Computed values

r2SCAN+rVV10 run on bare W(110), reaction [C6H6N]* + HfI4 → I* + [C6H6N]HfI3* at a full inhibitor layer of aniline (bound by aniline → C6H6N* + ½ H2; 2.7 per nm²), 1.48 nm² cell (remark: not checked against measurements; the top may be a constrained point on the way into the layer) finished: E_TS relative to the separated reactants = -0.82 eV
r2SCAN+rVV10 run on O-Ru(dmpd)*-decorated amorphous HfO2 (6.7 OH per nm²), made by O-H* + Ru(dmpd)2 → O-Ru(dmpd)* + Hdmpd, reaction Ru(dmpd)* + H2 → RuH(dmpd)* + H* (with that H on an atom that held the fragment), 1.19 nm² surface unit cell (remark: one patch of a glass that a learned potential made; the precursor's own reaction is doubtful) finished: net Bader charge of the reacting O atom at the TS = -1.29 e, net Bader charge of the reacting Ru atom at the TS = 0.83 e
transition-state theory on optB88-vdW//r2SCAN+rVV10 run on bare TiN(100), reaction C4H7O* + H2O → butanal + OH* at a full inhibitor layer of butanal (bound by butanal → C4H7O* + ½ H2; 5.6 per nm²), 1.78 nm² cell, gas at 10 Pa (remark: r2SCAN+rVV10 missed its lab check on layers' densities and losses; includes a rearrangement of the surface; other bonds change too; the loss may only thin the layer) finished: log₁₀ of the net reaction rate per surface site (s⁻¹) at 150 °C, side reactions ignored = 4.8, log₁₀ of the net reaction rate per surface site (s⁻¹) at 250 °C, side reactions ignored = 4.7, log₁₀ of the net reaction rate per surface site (s⁻¹) at 350 °C, side reactions ignored = 4.4, log₁₀ of the net reaction rate per surface site (s⁻¹) at 450 °C, side reactions ignored = 4.2
transition-state theory on r2SCAN+rVV10 run on methylated amorphous SiO2 (a model of SiOCH), with 2.8 Si-CH3 and 1.4 OH per nm², carrying the product of O-H* + Ru(dmpd)2 → O-Ru(dmpd)* + Hdmpd, reaction Ru(dmpd)* + H2 → RuH(dmpd)* + H* (with that H on an atom that held the fragment), 1.45 nm² supercell, gas pressure 10 Pa (remark: not checked against measurements; one patch of a glass that a learned potential made; the precursor's own reaction is doubtful; the slab may have a lower form) finished: log₁₀ of the Arrhenius prefactor for the surface reaction starting from the adsorbed state, in s⁻¹, at 250 °C = 12.9, log10(k/s⁻¹) from the adsorbed state at 250 °C = 3.7
transition-state theory on optB88-vdW//r2SCAN+rVV10 run on bare Ru(0001), reaction HfCl4 → HfCl4* (between the inhibitors) at a full inhibitor layer of ethanol (bound by EtOH → C2H5O* + ½ H2; 5.7 per nm²), 1.57 nm² cell, gas at 10 Pa (remark: not checked against measurements; from a constrained structure, not a true saddle; the inhibitors move aside, over an unknown barrier; the top may be a constrained point on the way into the layer; with estimated vibrations) finished: Arrhenius activation energy for reaction from the adsorbed state (250 °C) = 0.29 eV, log10(k/s⁻¹) from the adsorbed state at 250 °C = 9.2